Simulation summary

compound  space group  system  method  remark  average DOS within approximately ±0.2 eV of the Fermi level [states/eV per atom]
CuSr<sub>2</sub>O<sub>3</sub>(001) surface  Immm  19.0 Å film  RPBE+U  doubtful  0.122